MgSnN2 (space group Pna21); PET-OMAD-S (machine-learned potential); energy of formation: -0.46 eV/atom
In4Sn2GaBi (space group P-4m2); LDA (remark: doubtful: it includes the strain energy of another functional's geometry); energy of formation: 0.05 eV/atom
Fe5PtPd3Ni (space group P4mm); PBEsol; energy of formation: -0.05 eV/atom
MgCu2SnSe4 (space group P-42m); r2SCAN+SOC (remark: doubtful: it includes the strain energy of another functional's geometry); energy of formation: -0.61 eV/atom
Fe5As (space group Cmmm); r2SCAN (remark: doubtful: it relaxed to a cell whose proportions differ from the given one's by over 8%); energy of formation: -0.01 eV/atom
CaNiGe (space group P4/nmm); HSE06 (remark: doubtful: it includes the strain energy of another functional's geometry); energy of formation: -0.52 eV/atom
Hf7TiC8 (space group C2/m); PBEsol; energy of formation: -0.97 eV/atom
Rb2In2As2O (space group C2/m); optB88-vdW; energy of formation: -0.90 eV/atom
Ca3Zn2Cd2 (space group Immm); PBEsol; energy of formation: -0.27 eV/atom
La5YNi4Au4 (space group P-1); MACE-MPA-0 (machine-learned potential); energy of formation: -0.63 eV/atom
In2Ge (space group Fm-3m); PBEsol; energy of formation: 0.11 eV/atom
Ra4TeSH4 (space group Cmmm); PET-MAD-S 1.6 (machine-learned potential); energy of formation: -1.05 eV/atom
SrMgGa4 (space group P-6m2); PBEsol; energy of formation: -0.36 eV/atom
WSnS4 (space group Pmmn); r2SCAN+rVV10; energy of formation: -0.44 eV/atom
SrSn4 (space group Cmcm); PET-MAD-S 1.6 (machine-learned potential); energy of formation: -0.31 eV/atom
Fe2Ir4Pt3 (space group C2/m); HSE06 (remark: not the ground state; doubtful); energy of formation: -0.15 eV/atom
ScTiO (space group P4/nmm); LDA (remark: doubtful: it includes the strain energy of another functional's geometry); energy of formation: -2.31 eV/atom
ScMo2Al2In2 (space group Imm2); HSE06; energy of formation: -0.15 eV/atom
V4Se7S (space group P3m1); HSE06+D3(BJ) (remark: doubtful: it includes the strain energy of another functional's geometry); energy of formation: -0.84 eV/atom
Pd3MnS4 (space group P42/m); r2SCAN; energy of formation: -0.57 eV/atom
Ag3PS4 (space group Pmn21); PET-OMat-S (machine-learned potential); energy of formation: -0.20 eV/atom
TaNbAsP (space group Cm); PBEsol; energy of formation: -0.87 eV/atom
Mg3SnSTeSe2 (space group Cm); r2SCAN; energy of formation: -1.06 eV/atom
BaPd2Au (space group R-3m); LDA; energy of formation: -0.51 eV/atom
K2NaNbSe4 (space group I-42m); HSE06; energy of formation: -1.18 eV/atom
BaSrZn2SiSn (space group P3m1); MACE-MPA-0 (machine-learned potential); energy of formation: -0.43 eV/atom
Ag2In5Sn (space group Cm); r2SCAN (remark: doubtful: it includes the strain energy of another functional's geometry); energy of formation: 0.06 eV/atom
MgCu2SiS4 (space group Pmn21); r2SCAN; energy of formation: -0.86 eV/atom
AgSnBi (space group F-43m); vdW-DF3-opt2; energy of formation: 0.05 eV/atom
Mn2Pd3AgAu5 (space group Cm); r2SCAN; energy of formation: -0.28 eV/atom
SrNiSO2 (space group Cmcm); PBEsol; energy of formation: -1.37 eV/atom
Na2PdNiO4 (space group P2/m); AM05 (remark: doubtful: it includes the strain energy of another functional's geometry); energy of formation: -1.00 eV/atom